DFT results

Calculations on B$_{4}$P$_{3}$N in Imm2 with HSE06 (remark: doubtful: it includes the strain energy of another functional's geometry) yield a ΔE$_{mix}$ vs. Fmm2 BN and Fmm2 BP of 186.1 meV atom⁻¹.